Simulation summary

| formula | symmetry | theory | result |
|---|---|---|---|
| intermetallic Sc$_{2}$Ag$_{3}$Ga$_{2}$ | C2/m | DFT-LDA | electronic density of states near the Fermi level (within about 0.4 eV) 0.551 states/eV per atom |
| K1 Li2 Lu1 Sb2 | P-3m1, #164 | HSE06 hybrid DFT | calculated largest eigenvalue gap in the neighborhood of the Fermi level 1.165 eV; calculated HOMO-LUMO gap 1.165 eV |